First-principles data

diffusion of the Si vacancy along the (101) twin boundary in C54 TiSi2, in the a<b<c setting by RPBE (remark: not checked against measurements) → segregation energy relative to the same defect in bulk TiSi2 (negative = favourable) -1.28 eV